DFT results

[PBEsol] ZnCu2I4 [I-42m]: electron effective mass m* = 0.21 m₀
[r2SCAN] CsOsF6 [R-3] (remark: doubtful): electron effective mass m* = 6.63 m₀
[r2SCAN] CdSrSbH [P3m1]: electron effective mass m* = 0.25 m₀
[r²SCAN+D3(BJ)] SiSbH [R3m]: electron effective mass m* = 0.30 m₀